gaseous ZrOF2, name: difluorooxozirconium
functional: ωB97M-V//ωB97X-D3(BJ)
Zr 5s character of the excess-electron orbital in the relaxed anion: 45 %
Zr 4d character of the excess-electron orbital in the relaxed anion: 35 %
portion of the geometry-optimised anion's extra-electron orbital falling outside the shells occupied in the free atoms: 18 %
r.m.s. radius of the attached electron's orbital in the geometry-optimised anion: 2.0 angstrom